{"compound": "B1 NbC", "system": "neutral Nb monovacancy, simulation box of 32 atoms", "method": "r2SCAN", "mean outward shift of the defect site's first shell of neighbours [Å]": 0.025, "largest shift of a host atom [Å]": 0.068}
{"compound": "Ga3P3H2", "space_group": "R3m, #160", "system": "sheet, 2-layer", "method": "LDA", "remark": "doubtful", "electron affinity [eV]": 2.5}
{"compound": "ordered Hf0.25Ti0.75O2", "space_group": "C2/m, #12", "system": "neutral O monovacancy (site 3 of 3), pure-element reservoirs, 36-atom supercell", "method": "MACE-MPA-0 (machine-learned potential)", "defect formation energy [eV]": 4.0}
{"compound": "Li2Zn2AsP", "space_group": "P-4m2", "method": "PBEsol", "volume [Å³ per atom]": 16}
{"compound": "RbMnSb", "space_group": "P4/nmm, #129", "system": "(1 0 0) surface, slab thickness = 11.5 Å", "method": "PBEsol", "remark": "not the ground state", "density of states within about 0.2 eV of the Fermi level [states/eV per atom]": 0.730, "spin polarisation near the Fermi level [%]": -12.00, "largest spin moment on one atom [μB]": 3.758}
{"compound": "ordered W0.5Mo0.5S2", "space_group": "P-6m2, #187", "system": "neutral Mo monovacancy, (0001) biaxial strain ε = +2%, 24-atom cell, relative to the pure elements", "method": "LDA", "remark": "doubtful: it includes the strain energy of another functional's geometry", "defect formation energy [eV]": 7.0}
{"compound": "PdTaNbS6", "space_group": "Cm", "method": "r2SCAN+D3(BJ)", "volume [Å³ per atom]": 19}
{"compound": "BiSb3Se6", "space_group": "Cm, #8", "system": "Mg incorporated on the Sb sublattice (site 1 of 3), 1/9 substitution", "method": "rev-vdW-DF2", "lattice constant a [Å]": 7.026, "lattice constant b [Å]": 4.070, "lattice constant c [Å]": 19.10, "mean distance from the doped site to its 6 nearest neighbours [Å]": 2.804, "change in volume per atom [%]": -1.575}